PBEsol on HSE06 geometries gives interstitial nitrogen in 4H-SiC (4H polytype, charge +2, spin 1/2, about Cs symmetry, nucleus: C with 4 Si at 1.84 to 1.90 Å, 2.73 Å from the atom with the most spin, mean of 2 alike) a ¹³C Fermi contact term a of 7.48 MHz, a b(¹³C) (where A∥ = a + 2b) of 2.75 MHz and a Voronoi spin population of the atom of 0.024 electrons.